First-principles data

Formula; Symmetry; System; Method; Remark; Density of states within about 0.2 eV of the Fermi level [states/eV per atom]; Mean Fermi velocity [10⁵ m/s]; Spin polarisation near the Fermi level [%]; Largest spin moment on one atom [μB]
NiPtFeMn; P4mm; 12 GPa; DFT (PBEsol); "not the ground state; doubtful: the cell's symmetry or starting geometry may have kept it from a lower structure"; 1.344; 2.156; 14.31; 2.270